First-principles data

B20 CoSi (P213), Sb substituting for Co, 25% Sb
functional: PBEsol
mean distance between the dopant and its 13 nearest neighbours: 3.039 Å
relative change in mean atomic volume: 34.93 %